1. TiC (space group Fm3̄m), solute Sn atoms, chemical-potential range limited by precipitation of the pure elements or by vacancies forming spontaneously, without other compounds as competing phases: PBEsol on r²SCAN geometries (remark: not checked against measurements) Q_int (equilibrium, Ti-rich, from the most stable site) 8.79 eV, Q_int (equilibrium, C-rich, from the most stable site) 9.46 eV
2. GaP, Cd_{Ga}-Si_{Ga} pair, Cs geometry, charge q = 0: HSE06 at r²SCAN's lattice Si–P separation averaged over 4 neighbours of the defect's silicon atom (64-site supercell, single-k-point sampling) 2.273 angstrom
3. W (space group Im-3m), kink in the step along [1-11] on the (110) surface, unreconstructed, from the vicinal (17 14 -5) surface with kinks 11.8 Å apart and terraces 9.2 Å wide: DFT (PBEsol) decrease in kink formation energy upon structural relaxation 205 meV, number of extra broken bonds per kink relative to the straight step (3.28 Å cutoff) 1.33
4. clean Si(001)-(2×1) capped with a single atomic layer of As, neutral Te atom on Si's site, 2.36 nm² supercell: rev-vdW-DF2//r²SCAN+rVV10 (remark: r2SCAN+rVV10 missed its lab check; includes a rearrangement of the surface) ΔE_seg (L9 → L3, sub-dimer-row site), <0 favourable -0.10 eV, layer-9-to-layer-4 segregation energy, inter-row position, negative values favour segregation -0.22 eV
5. indium zinc oxide (amorphous, 1 In per 5 Zn), In atom (bonded to 5 O; 2.85 Å from the defect) at an O vacancy holding two H (charge +2; as one H on metal and a hydroxyl; the missing O was bonded to 2 In and 2 Zn; nearest metals Zn at 1.9 Å, Zn at 1.9 Å, In at 2.6 Å, In at 2.9 Å and Zn at 3.3 Å): HSE06 on r²SCAN geometries (remark: such values missed their lab check, which had only other elements; a learned potential made the glass) ¹¹⁵In nuclear quadrupole coupling constant (C_Q) 261 MHz
6. cyclo[CH₂CH₂CH₂CHCH]* → cyclo[CH₂CH₂CHCHCH]* + H* on the Al-terminated (101̄1) surface of Ni₂Al₃: r²SCAN+rVV10//rev-vdW-DF2 (remark: not checked against measurements) reaction energy E_rxn, non-interacting separate adsorbates -0.01 eV
7. silicon on the gallium site near the Al₂O₃/Al₀.₂₅Ga₀.₇₅N(0001) interface, 3.4 Å into the Al₀.₂₅Ga₀.₇₅N from its (0001) gallium-face interface with Al₂O₃ (interface 1): TASK (remark: one site in one model; shallow levels aren't counted) thermodynamically stable charge state for all Fermi levels in the Al₀.₂₅Ga₀.₇₅N gap 1 e
8. Si on Ga's site with added H near the interface of pseudomorphic Al0.25Ga0.75N on GaN(0001), 4.2 Å into the Al0.25Ga0.75N from interface 1, the Ga face, (0001), of GaN against Al0.25Ga0.75N: DFT (r2SCAN) (remark: one site in one model; not checked against measurements) H binding energy E_b (free-atom reference, positive if bound, E_F at the GaN CBM) 0.96 eV
9. gaseous VF5, name: vanadium pentafluoride: binary-encounter-Bethe (BEB) theory on G0W0 levels//ωB97X-D3(BJ) (remark: not checked against measurements) maximum of the total ionization cross section σ_ion(E) for electron collisions 9.06 Å², electron energy E_max at peak ionization cross section 120 eV
10. β-Si3N4(0001) with 6.0 OH and 6.0 NH per nm², N atom (in C16H40N4Ta, which has no bond to the surface; bonded to H, 2 C and Ta; donating an H bond to O) of reacted Ta(NtBu)(NEt2)3 (turned into C16H40N4Ta (with H from the slab, with no bond to the surface)), coverage 0.67 per nm²: r²SCAN ΔSCF on r²SCAN+rVV10 geometries (remark: its lab check passed, but had no case like this; the surface is metastable, as it has a lower form; other products may be lower) N 1s core-level binding energy (CLBE, from the surface's pre-adsorption vacuum level, aligned to one measured peak) 405.25 eV, ΔBE(N 1s) vs. the substrate peak 2.43 eV, initial-state term of ΔE_B(N 1s) relative to the substrate line 2.00 eV, screening component of the substrate-referenced nitrogen 1s binding-energy shift 0.43 eV
11. amorphous InGaZnO4 of low density (5.24 g/cm³), Ga atom (neighbours O at 1.80, 1.80, 1.81 and 1.97 Å; nearest metal In at 3.00 Å; 2.84 Å from the defect) at an O vacancy (charge +2; the missing O was bonded to 1 In and 2 Ga; nearest metals Ga at 2.0 Å, In at 2.6 Å, Zn at 2.8 Å, Ga at 2.8 Å and Ga at 3.2 Å): DFT (r2SCAN) (remark: such values missed their lab check; a learned potential made the glass; includes a lasting rearrangement of the glass) ⁷¹Ga quadrupole coupling C_Q (eQV_zz/h) 31.0 MHz, quadrupolar asymmetry 0.18
12. F-terminated Si(110) with one F per top-layer Si atom, etch step (*Si)(*SiF)2SiF + F(g) → Si-F-Si, with the radical bridging the two atoms whose bond has parted (F• breaking the Si-Si chain bond), 1.25 nm² supercell: RPBE//r²SCAN+rVV10 (remark: not checked against measurements; a structure isn't fully relaxed) ΔE from the separated reactants to the product -2.32 eV
13. Si2N2O (space group Cmc21), C on N's site next to O on N's site, charge +1, spin 1/2, about C1 symmetry, nucleus: O with 2 Si at 1.61 to 1.63 Å, 2.76 Å from the atom with the most spin: hybrid DFT (HSE06) ¹⁷O HFC principal value A_ii (lowest in magnitude) -14.6 MHz, ¹⁷O A-tensor eigenvalue of intermediate magnitude -14.7 MHz, ¹⁷O HFC principal value A_ii (greatest in magnitude) -24.5 MHz, core-polarization contribution to the ¹⁷O isotropic hyperfine coupling constant 2.20 MHz
14. SiH₃Cl* dissociation into SiH₃* and Cl* on Si-terminated NiSi₂(111) with 15.6 preadsorbed Ni atoms per nm², supercell area of 1.15 nm²: rev-vdW-DF2 stretched Si-Cl bond length in the TS geometry (bond breaking) 2.84 angstrom, magnitude of the imaginary frequency at the transition state in the rigid-slab approximation 182 cm^-1, transition-state net Bader charge of the adsorbate -0.23 e, ΔE_ZPE‡ for the forward reaction -0.02 eV
15. (110)-oriented InAs with a clean surface, etch step *InBr2 + Br2(g) → *InBr2-Br + Br (on 1 As), where Br is shared with In (Br2 splitting its Br-Br bond; once the site has reacted with 2 Br2), 1.57 nm² supercell: rev-vdW-DF2//r²SCAN+rVV10 (remark: not checked against measurements; a higher saddle may lie on the way; a lower path may exist; the saddle covers only a later part of the step; the saddle may be that of another motion) E_TS − E_IS 0.11 eV, energy of the transition state relative to the isolated reactants -1.12 eV
16. reaction NiCpN* → Ni(Cp)* + N* on Al-terminated NiAl(100): harmonic transition-state theory on rev-vdW-DF2 (remark: this method missed its lab check on barriers) 200 °C forward rate constant, log10(k/s⁻¹) 8.2, 300 °C forward rate constant, log10(k/s⁻¹) 9.0, 400 °C forward rate constant, log10(k/s⁻¹) 9.6, log10 of the site-normalized backward rate constant in s⁻¹ at unit coverages, 300 °C -2.7
17. amorphous In-Ga-Zn-O (In:Ga:Zn = 2:1:2), O atom (bonded to 3 In and 1 Zn; 3.19 Å from the defect) at interstitial H (charge -1; as a hydroxyl; nearest metals Zn at 2.5 Å, In at 2.7 Å, In at 2.8 Å, In at 3.0 Å and Zn at 3.1 Å): DFT (r2SCAN) (remark: not checked against measurements; a learned potential made the glass; metals trap two of the electrons, and in HSE06 such forms are almost never as stable as charge +1; includes a lasting rearrangement of the glass; without the cell's charged background, about 0.2 eV higher per unit of positive charge; with the core hole its sign may differ) ΔE_B(O 1s, initial state) with respect to the pristine-film O average -0.07 eV, initial-state oxygen 1s core-electron binding energy minus that of the same atom without the defect 0.19 eV
18. the reactant complex of the gas-phase oxidative addition Rh(C2H4)(acac) + PH3 → RhH(C2H4)(acac)(PH2), singlet; acac: acetylacetonate: r²SCAN-D4//ωB97X-D3(BJ) (remark: not checked against measurements) ΔH(298 K) relative to separated reactants -192.9 kJ/mol
19. reaction 1/2 [Cu(Me-amd)]2(g) + 1/2 Al(CH3)3(g) → Cu(s) + 1/2 Al(Me-amd)(CH3)2(g) + 1/2 HMe-amd(g) + 1/4 C2H4(g), HMe-amd: N,N'-dimethylacetamidine, Me-amd: N,N'-dimethylacetamidinate: optB88-vdW//rev-vdW-DF2 (remark: this method missed its lab check, putting depositions too far uphill) reaction energy from total electronic energies -1.06 eV, reaction free energy ΔG(T = 200 °C, p_i = 1 bar for each gas) -1.26 eV, reaction free energy ΔG(T = 300 °C, p_i = 1 bar for each gas) -1.30 eV, reaction free energy ΔG(T = 400 °C, p_i = 1 bar for each gas) -1.35 eV
20. bare MgO(100), ligand transfer O* + CF4 → O-CF3* + F*, which hands F to a top Mg atom (originally bonded to 5 O), 1.41 nm² cell: transition-state theory on RPBE//r²SCAN+rVV10 (remark: not checked against measurements) log10 of the rate per empty site in s⁻¹ for gas-phase reactant at 1 Torr crossing the barrier at 150 °C -31.2, log10 of the rate per empty site in s⁻¹ for gas-phase reactant at 1 Torr crossing the barrier at 250 °C -24.9, log10 of the rate per empty site in s⁻¹ for gas-phase reactant at 1 Torr crossing the barrier at 350 °C -20.5
21. the gas-phase protolysis In(CH3)(NH2)2 + NH3 → In(NH2)3 + CH4: r²SCAN-D4//ωB97X-D3(BJ) heat of reaction ΔH at 298 K -23.8 kJ/mol
22. 2H-MoTe₂, point defect F_{Te}: hybrid DFT (HSE06) shortest F–Mo bond length, q = 0 2.16 angstrom, distance of the F atom from the lattice site, charge 0 0.68 angstrom
23. monoclinic Ga₂O₃, S_{O}-Zn_{Ga} pair, charge +3, on the Ga site with 6 O at 1.94 to 2.08 Å and the O site with 4 Ga at 1.87 to 2.07 Å, atom: S with 2 O at 1.59 Å, 1 Zn at 2.31 Å and 1 Ga at 2.45 Å, part of the defect: PBEsol ΔSCF on r²SCAN geometries (remark: such values missed their lab check, which had only other elements) S 2p binding energy minus that of sulfur substituting for oxygen in charge state 0 5.31 eV
24. the reaction CH3OH* → CH3* + OH* on Ir(211) precovered with 1.6 hfac per nm², 1.82 nm² cell, hfac: hexafluoroacetylacetonate: harmonic transition-state theory on rev-vdW-DF2 (remark: this method missed its lab check on clean surfaces' barriers) 200 °C forward rate constant, log10(k/s⁻¹) -2.8, 300 °C forward rate constant, log10(k/s⁻¹) 0.1, 400 °C forward rate constant, log10(k/s⁻¹) 2.1, log10 of the site-normalized backward rate constant in s⁻¹ at unit coverages, 300 °C -5.8
25. amorphous In-Ga oxide (In:Ga = 3:1), In atom (bonded to 6 O and 1 H; to 6 O without the defect; 2.14 Å from the defect) at an O vacancy holding one H (charge +1; as H on metal; the missing O was bonded to 3 In and 1 Ga; nearest metals In at 2.1 Å, Ga at 2.2 Å, In at 2.2 Å, In at 2.5 Å and In at 3.4 Å): LAK on r²SCAN geometries (remark: such values missed their lab check, which had only other elements; a learned potential made the glass) ¹¹⁵In nuclear quadrupole coupling constant (C_Q) 121 MHz
26. amorphous In-Ga-Zn-O (In:Ga:Zn = 3:2:1), O atom (bonded to 1 In and 2 Ga; 3.16 Å from the defect) at an O vacancy holding one H (charge +1; as H on metal; the missing O was bonded to 1 In, 1 Ga and 1 Zn; nearest metals Ga at 1.8 Å, Zn at 1.9 Å, In at 2.3 Å, Ga at 3.2 Å and Ga at 3.5 Å): HSE06 on r²SCAN geometries (remark: such values missed their lab check; a learned potential made the glass) NQCC C_Q for ¹⁷O 4.98 MHz
27. monoclinic HfO2 (space group P21/c), Ta on Hf's site next to Y on Hf's site, charge +1, spin 1/2, about C1 symmetry, nucleus: Hf with 7 O at 2.03 to 2.29 Å, 2.14 Å from the atom with the most spin: r²SCAN on HSE06 geometries spin density integrated over the atom's Voronoi cell -0.014 electrons
28. first-order saddle point on the gas-phase ligand-exchange pathway from ScBr₃ + SiH₂Cl₂ to ScHBr₂ + SiHBrCl₂, singlet PES, step 1/2: ωB97X-D3(BJ) magnitude of the imaginary vibrational frequency 113 cm^-1, internuclear distance R(Sc–Si) of the additional bond between the two reactant fragments 2.85 angstrom, Mayer bond order of the extra scandium–silicon bond connecting the two reactant fragments 0.20, internuclear distance R(Sc–Cl) of the additional bond between the two reactant fragments 2.57 angstrom, Mayer bond order of the extra scandium–chlorine bond connecting the two reactant fragments 0.46, Hirshfeld group charge Q of the atoms originating from the first reactant -0.07 e
29. bixbyite In₂O₃ (space group Ia3̄), Mg_{In}-Si_{In} pair, charge +1, spin 1/2, on the In site with 6 O at a mean 2.18 Å and the In site with 6 O at a mean 2.19 Å, about C1 symmetry, nucleus: Mg with 5 O at 2.06 to 2.15 Å, part of the defect, 2.13 Å from the atom with the most spin: PBEsol on HSE06 geometries (remark: a lower, rearranged state exists) C_Q(²⁵Mg) 7.99 MHz, spin density integrated over the atom's Voronoi cell -0.004 electrons
30. antipolar orthorhombic (Pbca) HfO₂ doped with 12.5 cat.% Ce, epitaxial constraint: polar phase (001), biaxial strain +2%, orientation of lowest energy for this phase, 1 SQS, Hf₂₈Ce₄O₆₄: r²SCAN+rVV10 effective coordination number of Ce 6.8, average first-shell bond length of Ce 2.280 angstrom, effective coordination number of Hf 6.8, average first-shell bond length of Hf 2.152 angstrom, effective coordination number of O 3.4, average first-shell bond length of O 2.162 angstrom
31. Pt(111) surface reaction cyclo[CH(O)CH₂CH₂CHCHCH₂CH₂CH]* → 1,5-cyclooctadiene* + O*, cod: 1,5-cyclooctadiene: r²SCAN+rVV10//rev-vdW-DF2 (remark: the same calculation in rev-vdW-DF2 missed its lab check) E_a from the adsorbed reactant 1.00 eV
32. V_O–H complex near the o-Hf₀.₅Zr₀.₅O₂(100)/a-SiO₂ interface, at a depth of 1.9 Å in amorphous SiO₂ from interface 1: hybrid DFT (HSE06) (remark: one site in one model; the passivant doesn't stay bonded at the defect; this method missed its lab check) ε(+1/-1) − E_VBM (orthorhombic Hf₀.₅Zr₀.₅O₂) 4.14 eV